Computed values

Task: estimate the GFN1-xTB (tight binding) result for Zr<sub>4</sub>CuLiS<sub>8</sub> [F-43m, #216].
Answer: B<sub>0</sub> 71 GPa

Task: estimate the MS2 result for MnB<sub>4</sub> [Pnnm, #58] (magnetic ordering: ferromagnetic) (remark: doubtful: it includes the strain energy of another functional's geometry).
Answer: E<sub>f</sub> -0.24 eV atom⁻¹